Calculated properties

| formula | space group | case | theory | remark | result |
|---|---|---|---|---|---|
| NbCs3O8 | #121 | - | DFT (PBEsol) | - | arithmetic mean of the Voigt and Reuss shear moduli 11.83 GPa; VRH-averaged elastic modulus E 31.40 GPa; C11 65.05 GPa; C12 22.80 GPa; C13 15.79 GPa |
| Cr2CN | #166 | spins ferromagnetic | DFT (PBE) | doubtful | net magnetic moment μ 0.8 Bohr magnetons per atom |